First-principles data

Calculations on a (100)-oriented surface of CsPb2F5 [I4/mmm, tetragonal] (slab thickness = 11.8 Å) with HSEsol (remark: doubtful: the cell's symmetry or starting geometry may have kept it from a lower structure) yield a calculated electronic band gap of 4.64 eV.
Calculations on VInO3 [R3c, rhombohedral] with DFT (PBEsol) yield an optical reflectivity at a wavelength of 589 nm of 17.08 %, a n at 589 nm of 1.982, an extinction coefficient k at 589 nm of 0.817, a n at 193 nm of 1.955 and an extinction coefficient k at 193 nm of 1.374.
With MACE-MPA-0 (machine-learned potential), we obtain for a (10-10)-oriented surface of V4In2CN [P-3m1, trigonal] (slab thickness = 12.9 Å) a surface formation energy of 1.88 J/m^2.
Calculations on a substitutional platinum impurity at the tantalum site (PtTa) in Ta2O5 (ditantalum pentoxide) [Pmmn, orthorhombic] (x_Pt = 12.5%) with r²SCAN+rVV10 (remark: doubtful: the moment doesn't fit the electron count, so bands are partly filled on this k-mesh) yield a net μ_spin per cell of 0.875 μ_B and a maximum spin magnetic moment on a single atom of 0.262 μ_B.
With DFT (r2SCAN), we obtain for a (100)-oriented surface of Fe3Pt2Ni [C2/m, monoclinic] (slab thickness = 12.8 Å) a net magnetization of 1.79 Bohr magnetons per atom.
With optB86b-vdW, we obtain for Fe6ZrGe4 [R-3m, rhombohedral] (remark: not the ground state) a net magnetization of 1.17 Bohr magnetons per atom.
With PBEsol+DMFT, we obtain for Ir2NiGa [Fm-3m] a largest paramagnetic-state d-shell local moment at long times of 0.366 μ_B and a maximum short-time (τ = 0) d-shell moment of 1.076 μ_B.
Calculations on Co3NiAg2Al6 [I4mm, tetragonal] with DFT (r2SCAN) yield a cell volume per atom of 13.1 Å³ per atom.